Computed values

Formula; Case; Method; Mean Bader net atomic charge on neodymium [e]; Mean Bader net atomic charge on hafnium [e]; Mean Bader net atomic charge on oxygen [e]
HfO2:Nd (Pca2₁, 6.25% cation-site substitution, 1.56% of O sites vacant for charge balance); clamped to the polar phase's (111) plane at -2% biaxial strain, in its own lowest orientation, one quasi-random Hf30Nd2O63 cell; r2SCAN+rVV10; 2.21; 2.72; -1.36